Simulation summary

crystal, space group, case, theory, remark, result, experiment
cubic BaF₂, -, "Lu on the Ba site, site fraction 1/8", WC, -, computed largest Eg near the Fermi energy 5.806 eV; computed energy separation between the highest filled and lowest empty states 0.000 eV, "undoped BaF2 (fluorite, Fm-3m): band gap = 10.59 eV (low temperature)"
Ag₄Al₅, C2/m, "Pb on the Ag site (next to 5 Ag and 7 Al), site fraction 1/12", OFR2, doubtful: it includes the strain energy of another functional's geometry, ΔE_sub 1.1 eV, -
MnCoGe(001), Pnma, 7.0 Å thin film, PBEsol, -, "near-Fermi-level density of states (DOS, window half-width ≈ 0.2 eV) 0.704 states/eV per atom; spin polarization near the Fermi level -18.97 %; largest single-site spin moment (m_max) 3.186 μ_B", -
K2SCl6, Fm-3m, -, HSE06, -, harmonic average of the effective mass of holes over crystal directions 2.025 mₑ, -